Calculated properties

compound, symmetry, system, functional, result
In4S3, Pnnm, -, r2SCAN meta-GGA, DOS effective mass of electrons mde 0.32 m0; lightest principal electron mass 0.23 m0; electron effective mass in the heaviest direction 0.31 m0; CB to CB+1 separation ΔE at the CBM k-point 0.21 eV; valence-band DOS effective mass 0.57 m0; minimum eigenvalue of the hole effective-mass tensor 0.20 m0
SrHgZn, #194, -, r2SCAN meta-GGA, average volume per atom 26.7 Å^3/atom
ThNiCH, Pmmm, -, GGA-PBEsol, average volume per atom 12.4 Å^3/atom
Rh₂FeGa, #225, -, GGA-PBE, ρ_calc 10.02 g cm⁻³; energy above the convex hull of competing phases -52 meV per atom; E_coh per atom 5.16 eV/atom; Fermi-level density of states 1.19 per eV per atom
Ti₂Al₃, #43, -, r2SCAN meta-GGA, ρ_calc 3.67 g cm⁻³; energy above the convex hull of competing phases 44 meV per atom; E_coh per atom 4.45 eV/atom; Fermi-level density of states 0.50 per eV per atom
Li₃IrAl₂, #164, -, linear response in PBEsol, electron-phonon coupling parameter λel-ph 0.53
RbBiTi₂O₆, #44, -, DFT-LDA, ρ_calc 6.59 g cm⁻³
LiCeCu₂P₂, #164, -, r2SCAN meta-GGA, average volume per atom 15.6 Å^3/atom
Ca₂AgReO₆, #14, temperature: 300, "Boltzmann equation in PET-OMAD, on a structure that the potential relaxed and DFT didn't", "relative coherence contribution to the lattice thermal conductivity at 300 K (BTE, machine-learned potential) 46 %; four-phonon scattering fraction for heat-carrying phonons at 300 K (BTE, MLIP) 14 %; MLIP-BTE mean free path Λ50 at 50% thermal conductivity accumulation at 300 K 1.7 nm"
AsSeI, P3m1, "gap: own, wavelength: 589, thickness: 500", "r2SCAN with independent particles and r2SCAN's gap, at long wavelengths", static refractive index in the independent-particle approximation 3.77; long-wavelength birefringence in the independent-particle approximation 0.653
Ca₂PtH₄, #139, "temperature: 600, bands: hse06, doping: 20", r2SCAN's bands fitted to HSE06's (with spin-orbit coupling), "Eg used (HSE06+SOC, < 0 for band overlap) 0.23 eV"
HfZrAu, #107, -, r2SCAN meta-GGA, net magnetization 0.00 μ_B/atom